Simulation summary

When SnS (Pnma) is measured, the electron affinity is 3.65 eV (single crystal, 300 K, XPS and IPES). The (010) facet of SnS (space group Pnma) (8.0-Å-thick slab) was studied in SCAN, where its CBM depth below vacuum equals 4.03 eV.
Within GGA-PBEsol, the (110) surface of TiNbRu2 (space group P4/mmm) (6.6 Å film) is found to have a WF of 4.30 eV.
The (11-20) surface of Zn5SSe2Te2 (space group R3m) (8.3 Å film) was studied in GGA-PBE, where its calculated band-gap energy equals 1.74 eV.
Within PBE+D3(BJ), MoW2TaSe8 (space group P3m1) is found to have a length of lattice vector a of 3.317 Å and a length of lattice vector c of 25.42 Å.